DFT results

HSE06-D3(BJ)//r²SCAN+rVV10 gives the etch step (*Si)3Si(OH) + HCl(g) → (*Si)2SiCl(OH) + *SiH (HCl breaking the Si-Si back bond) on Si(111), with one OH on each top Si atom (1.15 nm² cell) (remark: its k-points omit Γ, so the gap may be too wide) a calculated energy gap Eg of the thin slab with its surface states prior to the reaction of 1.74 eV, a slab HOMO energy vs. vacuum before the reaction step of -4.91 eV, a pre-reaction lowest unoccupied energy level of the slab with respect to vacuum of -3.17 eV and a calculated band gap of the thin slab with adsorbed products, including surface states of 1.80 eV.
DD-PBE0 on HSE06 geometries predicts that the point defect Mn_{B} in boron nitride (BN) [F4̄3m, no. 216] (charge 0, spin 2, about D2d symmetry, nucleus: N with 4 B at 1.54 to 1.57 Å, 3.99 Å from the atom with the most spin, mean of 4 alike) (remark: the ground state is unsure) has an isotropic ¹⁴N hfcc of 1.08 MHz, a ¹⁴N anisotropic hyperfine constant b (A∥ = a + 2b) of 0.19 MHz, a quadrupolar coupling constant CQ for nitrogen-14 of -0.46 MHz and a spin-up minus spin-down electron count in the atom's Voronoi cell of 0.009 electrons.
RPBE on r²SCAN geometries predicts that the point defect Os_{Nb} in Nb₄N₃ [I4/mmm, no. 139] (energetically preferred site among the inequivalent ones) (remark: not checked against measurements) has a solution energy of Os relative to bulk Os and bulk Nb of 2.89 eV.
DD-PBE0 on HSE06 geometries gives In_{Hf}-Cuᵢ in monoclinic hafnia (charge +1, spin 1/2, about C1 symmetry, nucleus: Hf with 7 O at 2.05 to 2.22 Å and 1 Cu at 2.58 Å, 2.58 Å from the atom with the most spin) a spin-up minus spin-down electron count in the atom's Voronoi cell of -0.005 electrons.
PBEsol on HSE06 geometries gives Al_{Zr}-Y_{Zr} in HZO (HfZrO₄) [Pc, no. 7] (polar orthorhombic phase, Hf and Zr in alternate (001) planes, charge -1, spin 1/2, about C1 symmetry, nucleus: O with 1 Al at 2.00 Å, 1 Zr at 2.06 Å and 1 Hf at 2.17 Å, 2.3 Å from the atom with the most spin) (remark: this charge is never the stable one) an isotropic ¹⁷O HFCC of -34.6 MHz, an A_dip(¹⁷O) (A∥ = A_iso + 2A_dip) of -43.4 MHz, a ¹⁷O quadrupole coupling constant of -3.62 MHz and a spin-up minus spin-down electron count in the atom's Voronoi cell of 0.278 electrons.
r²SCAN on HSE06 geometries gives C_{O}-Sn_{Ga} in β-gallium(III) oxide (charge 0, spin 1/2, on the Ga site with 6 O at a mean 2.00 Å and the O site with 3 Ga at a mean 1.87 Å, about Cs symmetry, nucleus: Sn with 1 C at 2.01 Å and 5 O at 2.05 to 2.18 Å, part of the defect, 2.01 Å from the atom with the most spin) (remark: this charge is never the stable one) a spin-up minus spin-down electron count in the atom's Voronoi cell of 0.006 electrons.
HSE06 ΔSCF on r²SCAN geometries predicts that the point defect Pd_{Ge} in alpha-germanium (at the measured lattice, charge 0, atom: Ge with 1 Pd at 2.38 Å and 3 Ge at 2.40 to 2.46 Å, 2.4 Å from the defect) (remark: such values missed their lab check; the ground state's spin is unsure; one k-point can split like atoms by about 0.3 eV) has a Ge 2p core-level shift (CLS) referenced to the ideal bulk crystal of -0.70 eV.
r²SCAN + one-dimensional multiphonon theory with HSE06 coupling predicts that F on C's site next to a vacancy of C in 4H-SiC [P63mc] (on the hexagonal site of C and the quasi-cubic site of C, net spin 1 μB at charge +2 and 0 μB at charge +1, in a metastable form at charge +2) (remark: it has rearranged away from the named sites; such values missed their lab check badly, and real capture can be far faster) has a direct NMP hole capture cross section, 300 K, charge state +1 of 2.6e-17 cm².
DD-RSH-CAM gives the point defect Na_{Pb} in rock-salt lead(II) selenide [Fm3̄m, no. 225] (remark: this method missed its lab check) a most positive stable charge of 0.00 e and a lowest charge state that is stable of -1 e.
DD-PBE0 on HSE06 geometries gives Cl_{O}-Mg_{Zr} in monoclinic zirconium dioxide (charge 0, spin 1/2, on the O site with 3 Zr at a mean 2.09 Å, about C1 symmetry, nucleus: Zr with 7 O at 2.05 to 2.33 Å, 2.15 Å from the atom with the most spin) (remark: this charge is never the stable one) an e²qQ/h (⁹¹Zr) of 26.9 MHz and a spin-up minus spin-down electron count in the atom's Voronoi cell of -0.010 electrons.
r²SCAN+rVV10//rev-vdW-DF2 predicts that Ni(cyclo[C(CHCH3)CHCHCHCH])(EtCp) adsorbed on Al-terminated NiAl(100) (remark: the same calculation in rev-vdW-DF2 missed its lab check; a bond is so stretched that an adsorbate may be little more than its pieces) has an energy of formation from Ni(s), CH₄(g) and H₂(g) of 11.79 eV.
HSE gives O_{P}-V_{Ga} in zinc-blende gallium(III) phosphide (q = -1, S = 1/2, approximately C1 symmetry) a total spin-up minus spin-down population of the Ga atoms of 0.10 electrons, a total spin-up minus spin-down population of the O atoms of 0.00 electrons and a total spin-up minus spin-down population of the P atoms of 0.90 electrons.
PBEsol on rescaled r²SCAN geometries gives an additional Ar atom in a-Ti₃₅Al₁₅N₅₀ (in one cell, at the highest saddle of the easiest endless path, with nearby atoms Ti 2.20, Al 2.32, Ti 2.33, N 2.41 Å away, without zero-point energy) (remark: not checked against measurements; a most stable site has a host atom moved to another place, and a lower one may have been missed; for H in metallic glasses such barriers are mostly above the measured ones; a learned potential made the glass) an activation barrier for diffusion of 4.19 eV.
r²SCAN+rVV10 gives the reaction Y-O-H* + ZrCl4 → Y-O-ZrCl3* + HCl (next cycle's ligand exchange; following O-H* + YCp3 → O-Y(C5H5)2* + CpH and then O-Y(C5H5)2* + H2O → O-Y(C5H5)(OH)* + CpH and then O-Y(C5H5)(OH)* + H2O → O-Y(OH)2* + CpH; the grafted Y is bonded to three O and one OH of the surface) on OH-terminated α-cristobalite SiO₂(101) with 4.9 OH nm⁻² as single silanols (1.63 nm² supercell) (remark: not checked against measurements; a surface group had already gained or lost an atom, unlike in the equation; includes a rearrangement of the surface; the starting fragment isn't quite the equation's) a pre-reaction adsorption energy (negative = energetically favorable) of -2.55 eV.
r²SCAN-D4//ωB97X-D3(BJ) predicts that gaseous Cr(CO)4(NH3) (name: amminetetracarbonylchromium) (remark: not checked against measurements; the double hybrid and the other functionals disagree) has a vertical IP of 7.59 eV.
RPBE on r²SCAN geometries predicts that substitutional bismuth in cubic Ir [Fm3̄m] (remark: not checked against measurements) has a solution energy of Bi relative to bulk Bi of 2.82 eV.